Simulation summary

harmonic transition-state theory on rev-vdW-DF2 predicts that the reaction Al(Me-amd)I2* → Al(Me-amd)I* + I* on Al-terminated NiAl(100) (Me-amd: N,N'-dimethylacetamidinate) (remark: this method missed its lab check on barriers; close to its periodic image, so may depend on the cell's size; no saddle was found on the path) has a log10 of the backward rate constant in site⁻¹ s⁻¹ at 300 °C and unit coverages of 9.4 and a log10 of the reaction probability per incident gas molecule at 300 °C of 0.0.
PBEsol on r2SCAN geometries predicts that vacancy-assisted lanthanum migration in HfN (Fm-3m) (on Hf's site, paired with a vacancy of Hf) (remark: not checked against measurements; activation energies built on it missed their lab check) has a 3D migration barrier of 4.62 eV and a highest saddle-point energy for solute jumps, relative to the most stable solute–vacancy pair of 3.61 eV.
PBE0-D3(BJ)/SMD//B3LYP-D4 with 12 explicit outer waters predicts that the electrode reaction [CuF2(H2O)4]⁺ + e⁻ = [CuF2(H2O)4] in aqueous solution (remark: the method's mean absolute error on like measurements is 0.19 V; a species often fell apart among outer waters; a structure keeps a stray imaginary mode) has a standard reduction potential vs. SHE of 2.44 V.
PBEsol on HSE06 geometries gives a lithium–fluorine defect pair (Li_Ga–F_O) in beta-Ga2O3 (charge +1, spin 1, on the Ga site with 4 O at a mean 1.84 Å and the O site with 3 Ga at a mean 1.91 Å, about Cs symmetry, nucleus: Ga with 4 O at 1.82 to 1.89 Å, 1.89 Å from the atom with the most spin, mean of 2 alike) (remark: the sign means little, as η is near 1) a ⁶⁹Ga quadrupole coupling constant of 17.9 MHz.
TASK predicts that zinc on the silicon site near the interface of a-SiO2 on a-InGaZnO4 (5.3 Å into the amorphous SiO2 from interface 1, at a site bonded to 4 O) (remark: one site in one model; a metastable level in HSE06; the same calculation in HSE06 missed its lab check) has a defect level (-1/-2) above EV of a-InGaZnO4 of 1.72 eV.
r2SCAN+rVV10 with HSE06 band edges gives aluminum-site rhodium in ordered Ga0.5Al0.5Sb (P-4m2) (an ordered alloy, in the growth that favours it most, with chemical potentials relative to the elements of -1.83 eV for Rh and -0.48 eV for Al) (remark: the defect may not keep this charge in a larger cell; not checked against measurements) a formation energy E_f of the defect with charge +2 for a Fermi level at the top of the valence band of 3.05 eV and a formation energy E_f of the defect with charge -3 for a Fermi level at the top of the valence band of 6.46 eV.
r2SCAN predicts that an O atom (bonded to 1 In, 2 Ga and 1 Zn; 3.62 Å from the defect) at an O vacancy holding one H (charge +1; as H on metal; the missing O was bonded to 2 Ga and 1 Zn; nearest metals Ga at 1.7 Å, Ga at 2.2 Å, Zn at 2.7 Å, Ga at 2.9 Å and Ga at 3.5 Å) in In-Ga-Zn oxide (amorphous, 1:4:1 metal atomic ratio) (remark: such values missed their lab check; a learned potential made the glass) has a C_Q(¹⁷O) of 5.09 MHz and a quadrupolar asymmetry parameter ηQ of 0.73.
r2SCAN+rVV10//rev-vdW-DF2 gives H(ads) on Mo(110) with an existing CO coverage of 10.7 nm⁻² (1.12 nm² cell) (remark: the same calculation in rev-vdW-DF2 missed its lab check on clean surfaces) a formation energy w.r.t. H2 gas of -0.65 eV and a ΔE_ads relative to the clean surface (positive = weaker adsorption) of 0.16 eV.
HSE06 on r2SCAN geometries predicts that an O atom (bonded to 4 In at 2.11 to 2.31 Å) in In-Ga-Zn oxide (amorphous, 4:1:1 metal atomic ratio) (defect-free, quenched sample 6) (remark: such values missed their lab check; a learned potential made the glass) has a C_Q(¹⁷O) of 2.41 MHz.
HSE06 on r2SCAN geometries gives an O atom (bonded to 4 In; 3.39 Å from the defect) at an O vacancy holding one H (charge +1; as H on metal; the missing O was bonded to 3 In; nearest metals In at 2.1 Å, In at 2.2 Å, In at 2.3 Å, In at 3.1 Å and In at 3.2 Å) in amorphous In2O3 (remark: such values missed their lab check; a learned potential made the glass) a C_Q(¹⁷O) of 1.72 MHz.
RPBE//rev-vdW-DF2 gives an Al/Cu-terminated η2-CuAl(001) slab (axes b < c < a) with adsorbed CHC (1.23 nm² cell) (remark: not checked against measurements) an average formation energy per adsorbate with respect to CH4 and H2 gases, 0.8 adsorbates/nm² of 4.02 eV.
HISS gives oxygen-site carbon in hexagonal La2O3 (P-3m1) (net spin 0 μB at charge +6 and 1 μB at charge +5, in a metastable form at charge +6) (remark: one charge is never the lowest (negative U); an unsure charge correction; the host also self-traps holes; such barriers missed their lab check, and real ones can be far lower) a classical hole capture barrier at charge +5 from the configuration coordinate diagram of 0.12 eV and a Marcus barrier for hole capture in charge state +5 of 0.22 eV.
HSE06 (partly with r2SCAN force constants) + T-matrix and Boltzmann transport gives As on O's site in α-Al2O3 (R-3c) (neutral, 1 unpaired electron, 1e20 defects/cm³) (remark: the same calculation in r2SCAN missed its lab check; leaves out scattering by the defect's spin or reorientation) a ⟨τph-def⁻¹⟩ at 2 THz (mass difference only) of 0.41 ns⁻¹, a ⟨τph-def⁻¹⟩ at 3 THz (mass difference only) of 2.8 ns⁻¹, a ⟨τph-def⁻¹⟩ at 4 THz (mass difference only) of 15 ns⁻¹, a ⟨τph-def⁻¹⟩ at 6 THz (mass difference only) of 130 ns⁻¹, a ⟨τph-def⁻¹⟩ at 8 THz (mass difference only) of 67 ns⁻¹ and a ⟨τph-def⁻¹⟩ at 12 THz (mass difference only) of 30 ns⁻¹.
LAK on r2SCAN geometries gives ZnO:La (P6₃mc) with [La] = 5.9×10²⁰ cm⁻³ (1.39% of Zn sites) (periodic array of neutral dopants, at the undoped r2SCAN lattice, no spin-orbit coupling) (remark: not checked against measurements) a doping-induced shift of the lowest VBM-derived level of -0.252 eV, a lowest-sublevel spectral weight of the split valence band edge Ev of 11 %, a doping shift ΔEv of the second-lowest-energy component of the split VB edge of 0.024 eV and a weight of the second-lowest split VBM level in the spectral function of 84 %.
optB88-vdW//rev-vdW-DF2 predicts that the decomposition of CH3CH(CH2)NCHCH* into CH3C(CH2)NCHCH* and H* over Ni/Si-terminated NiSi(010) (lattice constants ordered b < a < c) (remark: the same calculation in rev-vdW-DF2 missed its lab check) has a transition-state energy relative to the adsorbed reactant of 0.87 eV.
r2SCAN+rVV10 gives polar orthorhombic (Pca21) ZrO2 with La on 6.25% of the cation sites and compensating vacancies on 1.56% of the O sites ((001) film at +1% biaxial strain, one quasi-random Zr30La2O63 cell, uniform polarization reversal with the polar and spacer layers swapping roles) (remark: this method missed its lab check; real films switch at far lower fields) an intrinsic coercive field from the maximum slope of the switching path, forward of 8.4 MV/cm and an intrinsic coercive field from the maximum slope of the switching path, backward of 18.0 MV/cm.